Calculated properties

a shorted capacitor of polar (Pca21) Hf0.5Zr0.5O2 (001) between Ti-ended TiN(111) electrodes, 8 cation planes thick, ordered alloy, rock-salt TiN strained to fit the film, abrupt single-domain model, polarization counted from cubic fluorite, with Ru in place of the metal of the electrode's first plane at its top interface by spin-polarized r²SCAN+rVV10 on geometries relaxed without spin (remark: not checked against measurements) -> energy difference between the two polarisation directions (upward minus downward) -1.22 J m-2
short-circuited TiN(111)/Al0.67Sc0.33N(0001)/TiN(111) capacitor with a wurtzite film and Ti-terminated electrodes, 8 cation planes thick, ordered alloy with zigzag chains of the rarer cation, rock-salt TiN strained to fit the film, single domain, with Ga in place of all the outermost cations at its top interface by r²SCAN+rVV10 (remark: not checked against measurements; the electrode is strained by up to 5.6%; an interface reacted) -> energy difference between the two polarisation directions (upward minus downward) -1.41 J m-2
zero-bias junction of FE ZrO2(001) (Pca2_1) with Ti-terminated TiN(111) on both sides, 8 cation planes thick, rock-salt TiN strained to fit the film, abrupt single-domain model, polarization counted from cubic fluorite, with 1/2 F added for each outermost cation at its top interface by LDA on r²SCAN+rVV10 geometries (remark: not checked against measurements) -> energy difference between the two polarisation directions (upward minus downward) -0.02 J m-2